First-principles data

PtNi<sub>8</sub>La<sub>2</sub>Ca (space group R-3m, rhombohedral) was studied in r2SCAN, where its Fermi-level density of states g(E<sub>F</sub>) in the presence of SOC equals 0.58 per eV per atom and its E<sub>coh</sub> (SOC) equals 4.61 eV per atom.
magnesium polonide (space group F-43m, cubic) was studied in r2SCAN+rVV10, where its energy offset between the first and second valence bands equals 0.00 eV.
C10H10Cl2CuN2 (space group P21/c) was studied in r2SCAN+rVV10, where its average volume per atom equals 11 Å^3/atom.
Within r2SCAN, recoil-free γ-ray resonance absorption by ruthenium-99 in OsRuP<sub>4</sub> (space group P2/m, monoclinic) is found to have a Ru isomer shift relative to Ru metal of -0.25 mm/s, a quadrupole coupling eQV_zz at the Ru site of 1.37 mm/s, an EFG tensor eigenvalue V<sub>zz</sub> for Ru of 17.6 ×10²¹ V/m² and an asymmetry parameter of the electric field gradient at Ru of 0.83.
CaSrBa<sub>2</sub>Sb<sub>2</sub>O (space group Immm, orthorhombic) was studied in r2SCAN+rVV10, where its second-order elastic constant C<sub>11</sub> equals 80.4 GPa, its second-order elastic constant C<sub>12</sub> equals 31.2 GPa, its second-order elastic constant C<sub>13</sub> equals 24.2 GPa, its second-order elastic constant C<sub>22</sub> equals 92.9 GPa, its second-order elastic constant C<sub>23</sub> equals 19.1 GPa and its second-order elastic constant C<sub>33</sub> equals 78.4 GPa.
Within r2SCAN+rVV10, RuHF<sub>5</sub> (space group C2/c, monoclinic) is found to have a VB1–VB2 splitting in the spin channel of the VBM of 0.00 eV.
Within r2SCAN, Pt<sub>3</sub>Si (space group C2/m, monoclinic) is found to have an average Pt Bader charge of -0.59 e and an average Si Bader charge of 1.78 e.
C<sub>8</sub>H<sub>6</sub>F<sub>3</sub>N<sub>5</sub>O<sub>2</sub> (space group P-1, triclinic) was studied in r2SCAN + SOC, where its spin splitting ΔE<sub>VB</sub> equals 0.00 meV, its VB spin-splitting coefficient α equals 0.00 eV Å, its spin-orbit-induced spin splitting in the conduction band equals 0.00 meV and its k-linear conduction-band spin-splitting coefficient equals 0.00 eV Å.